{"formula": "rhombohedral Rb₂LiGaF₆", "sg": "R3̄m, no. 166", "xc": "HSE06", "computed smallest direct band-gap energy Eg,dir [eV]": 8.89, "computed E_gap with SO coupling [eV]": 8.89}
{"formula": "orthorhombic indium titanate (In₂TiO₅)", "sg": "Pnma, no. 62", "xc": "DD-r²SCANH with spin-orbit coupling", "DD-r2SCANH minimum direct gap minus fundamental gap [eV]": 0.02}
{"formula": "Ru3Al2Si4", "sg": "Cmcm", "xc": "r2SCAN", "net magnetic moment μ [μB per atom]": 0.0}
{"formula": "monoclinic thorium titanate (ThTi₂O₆)", "sg": "C2/c, no. 15", "case": "neutral Ti vacancy (VTi), Ti-rich", "xc": "r2SCAN", "E_f [eV]": 13.4}
{"formula": "trigonal SnIr₂O₆", "sg": "P3̄1m, no. 162", "xc": "r²SCAN+rVV10", "formation energy per atom [eV atom⁻¹]": -1.1}
{"formula": "tetragonal Li₂HgSiO₄", "sg": "I4̄2m, no. 121", "xc": "r2SCAN", "net magnetic moment μ [μB per atom]": 0.0}
{"formula": "CaAl2O4", "sg": "P63", "xc": "HSE06", "computed E_gap [eV]": 6.0}
{"formula": "hexagonal CaHg₂", "sg": "P6/mmm, no. 191", "xc": "r²SCAN+rVV10", "remark": "metallic, and in good metals electrons carry most of the heat", "Wiedemann–Franz estimate of the electron thermal conductivity in r2SCAN at 300 K [W/m·K]": 30.00, "average sound velocity vm [km s⁻¹]": 1.63, "maximum sound velocity over all directions [km s⁻¹]": 3.42, "min. single-crystal sound speed (all directions) [km s⁻¹]": 1.22, "polycrystalline acoustic impedance [MRayl]": 28.1, "κ_min (Cahill, 300 K) [W/m·K]": 0.37}
{"formula": "tetragonal Ni₄₇PtCu₁₆", "sg": "I4/mmm, no. 139", "xc": "r2SCAN", "shear modulus [GPa]": 87, "Young's modulus [GPa]": 228}
{"formula": "rhombohedral PtCu₆", "sg": "R3̄m, no. 166", "xc": "r2SCAN", "crystal density [g/cm³]": 11.29, "energy relative to competing phases [meV atom⁻¹]": 53, "cohesive energy [eV atom⁻¹]": 4.19, "density of states at the Fermi level [per eV per atom]": 0.29}
{"formula": "monoclinic Ca₃ZnV₄(PO₄)₈", "sg": "C2/m, no. 12", "xc": "r²SCAN+U", "K0 [GPa]": 81}
{"formula": "orthorhombic La₃BiTe₂", "sg": "Cmmm, no. 65", "xc": "r2SCAN", "remark": "100% if the elements aren't told apart", "area fraction of the dominant facet family in the Wulff shape [%]": 34}
{"formula": "orthorhombic manganese orthosilicate (Mn₂SiO₄)", "sg": "Pnma, no. 62", "xc": "r²SCAN+U", "minimum swap energy ΔE_swap over pairs of unlike atoms [eV]": 3.11}
{"formula": "tetragonal GaTiTaO₆", "sg": "P4₂nm, no. 102", "xc": "G0W0 with spin-orbit coupling", "computed E_gap [eV]": 3.7}
{"formula": "Bi2Ti4O11", "sg": "C2/m", "case": "(110) surface", "xc": "r2SCAN", "surface energy [J/m²]": 0.7}
{"formula": "monoclinic In₅Sn₆", "sg": "C2/m, no. 12", "xc": "r²SCAN+rVV10", "atomic volume [Å^3/atom]": 27}